We ran r²SCAN (on a learned potential's structures, which DFT didn't relax again where its forces were small, with any size correction from that potential's own relaxations) on potassium vanadium oxide (K$_{2}$V$_{3}$O$_{8}$) (space group P4bm) (remark: here with no correction for the supercell's size) and found that its E$_{m}$ (Cu_i, lowest-barrier path) is 1.164 eV.
When silver vanadium nitride (AgVN$_{2}$) (space group I$\bar{4}$2d) is calculated with r²SCAN (on a learned potential's structures, which DFT didn't relax again where its forces were small, with any size correction from that potential's own relaxations), the E$_{m}$ (Cu_i, lowest-barrier path) is 0.919 eV.
We ran r²SCAN (on a learned potential's structures, which DFT didn't relax again where its forces were small, with any size correction from that potential's own relaxations) on hafnium niobium carbide (Hf$_{2}$NbC$_{2}$) (space group C2/c) (ion: Cu, by: interstitial, directions: 1) and found that its E$_{m}$ (Cu_i, lowest-barrier path) is 1.58 eV.
When rutile TiO$_{2}$ is calculated with r²SCAN (on a learned potential's structures, which DFT didn't relax again where its forces were small, with any size correction from that potential's own relaxations), the E$_{m}$ (Cu_i, lowest-barrier path) is 0.092 eV.
When Mn2VO5 (space group C2/c) is calculated with r²SCAN+U (on a learned potential's structures, which DFT didn't relax again where its forces were small, with any size correction from that potential's own relaxations) (remark: here with no correction for the supercell's size), the E$_{m}$ (Cu_i, lowest-barrier path) is 0.82 eV.
When calcium magnesium titanium oxide (CaMg$_{30}$TiO$_{32}$) (space group P4/mmm) is calculated with r²SCAN+U (on a learned potential's structures, which DFT didn't relax again where its forces were small, with any size correction from that potential's own relaxations) (remark: here with no correction for the supercell's size), the E$_{m}$ (Cu_i, lowest-barrier path) is 0.678 eV.
We ran r²SCAN (on a learned potential's structures, which DFT didn't relax again where its forces were small, with any size correction from that potential's own relaxations) on orthorhombic perovskite CaZrO$_{3}$ and found that its E$_{m}$ (Cu_i, lowest-barrier path) is 0.475 eV.
We ran r²SCAN (on a learned potential's structures, which DFT didn't relax again where its forces were small, with any size correction from that potential's own relaxations) on brownmillerite Ca$_{2}$Al$_{2}$O$_{5}$ and found that its E$_{m}$ (Cu_i, lowest-barrier path) is 0.443 eV.
We ran r²SCAN (on a learned potential's structures, which DFT didn't relax again where its forces were small, with any size correction from that potential's own relaxations) on M-TaTbO4 and found that its E$_{m}$ (Cu_i, lowest-barrier path) is 0.78 eV.
When barium strontium tantalum oxide (Ba$_{3}$Sr$_{2}$Ta$_{4}$O$_{15}$) (space group P$\bar{3}$m1) is calculated with r²SCAN (on a learned potential's structures, which DFT didn't relax again where its forces were small, with any size correction from that potential's own relaxations), the E$_{m}$ (Cu_i, lowest-barrier path) is 0.869 eV.
We ran r²SCAN (on a learned potential's structures, which DFT didn't relax again where its forces were small, with any size correction from that potential's own relaxations) on CaMgGeO4 (space group Pnma) and found that its E$_{m}$ (Cu_i, lowest-barrier path) is 0.704 eV.
When SrTb2O4 (space group Pnma) is calculated with r²SCAN (on a learned potential's structures, which DFT didn't relax again where its forces were small, with any size correction from that potential's own relaxations), the E$_{m}$ (Cu_i, lowest-barrier path) is 0.997 eV.